Simulation summary

substitutional fluorine impurity (F_O) in amorphous InGaZnO4 prepared by melt quenching at 3 K/ps, O site, original bond lengths Ga–O 1.85 Å, Zn–O 1.97 and 2.14 Å, In–O 2.21 Å / HSE06 (remark: a learned potential made the glass; not checked against measurements; one site in one model; includes a lasting rearrangement of the glass) / Ec − ε(+/−) -0.84 eV